We ran DFT-PBEsol on Fe7Pt [Cmmm] (-2% biaxial strain in the (010) plane) and found that its longest distance from Fe to its first shell of neighbours is 3.005 Å and its strain normal to the (010) plane is 1.373 %.
When Fe5Co6In [Immm] (-0.8% biaxial strain in the (001) plane) is calculated with DFT-PBEsol, the longest distance from Fe to its first shell of neighbours is 2.853 Å and the strain normal to the (001) plane is 0.594 %.
We ran DFT-PBEsol on FeIr4 [C2/m] (-2% biaxial strain in the (001) plane) and found that its longest distance from Fe to its first shell of neighbours is 2.693 Å and its strain normal to the (001) plane is 1.480 %.
When sodium iron trifluoride (NaFeF3) [Cmcm] (+1% uniaxial strain along [010]) is calculated with DFT-PBEsol, the longest distance from Fe to its first shell of neighbours is 2.091 Å and the mean transverse strain is -0.380 %.
When FePt5 [C2/m] (+2% biaxial strain in the (100) plane) is calculated with DFT-PBEsol, the longest distance from Fe to its first shell of neighbours is 2.794 Å and the strain normal to the (100) plane is -2.595 %.
We ran DFT-r2SCAN on Hf5Fe [C2/m] (+1% uniaxial strain along [001]) and found that its longest distance from Fe to its first shell of neighbours is 2.551 Å.
We ran DFT-PBEsol on Ti2FeCo2 [Immm] (+2% uniaxial strain along [001]) and found that its longest distance from Fe to its first shell of neighbours is 2.278 Å and its mean transverse strain is -0.556 %.
We ran DFT-r2SCAN on FeCoMn [Pnma] (+1% uniaxial strain along [010]) and found that its longest distance from Fe to its first shell of neighbours is 2.454 Å and its mean transverse strain is -0.215 %.
When FeCoPtNi [Pmmm] (-1% biaxial strain in the (001) plane) is calculated with DFT-PBEsol, the longest distance from Fe to its first shell of neighbours is 2.579 Å and the strain normal to the (001) plane is 1.022 %.
We ran DFT-PBEsol on Fe5RuPd4 [Cmmm] (-2% biaxial strain in the (100) plane) and found that its longest distance from Fe to its first shell of neighbours is 2.709 Å and its strain normal to the (100) plane is 2.412 %.
We ran DFT-PBEsol on MnFe3Co2Ni2 [Amm2] (at 15 GPa) and found that its longest distance from Fe to its first shell of neighbours is 2.440 Å and its change in volume is -6.175 %.
When MnFe5GeGa [Amm2] (+1.5% uniaxial strain along [010]) is calculated with DFT-PBEsol, the longest distance from Fe to its first shell of neighbours is 2.672 Å and the mean transverse strain is -0.487 %.
We ran DFT-r2SCAN on rokühnite (H4FeO2Cl2) (+1.5% uniaxial strain along [001]) and found that its longest distance from Fe to its first shell of neighbours is 2.067 Å and its mean transverse strain is -0.241 %.
When Fe11Si [Cmmm] (at 3 GPa) is calculated with DFT-r2SCAN, the longest distance from Fe to its first shell of neighbours is 2.473 Å and the change in volume is -1.574 %.
We ran DFT-r2SCAN on FeAuSb4 [P2/m] (-3% biaxial strain in the (001) plane) and found that its longest distance from Fe to its first shell of neighbours is 2.507 Å and its strain normal to the (001) plane is 1.500 %.
We ran HSE06+D3 on C14H8Fe2N6O4S4 [P-1] (at 8 GPa) and found that its longest distance from Fe to its first shell of neighbours is 1.747 Å and its change in volume is -25.51 %.